Simulation summary

Task: estimate the RPA@r2SCAN result for ScGa₅N₆ [Cm].
Answer: energy of mixing ΔE_mix (reference states: GaN and ScN, both in space group F4̄3m) 44.28 meV/atom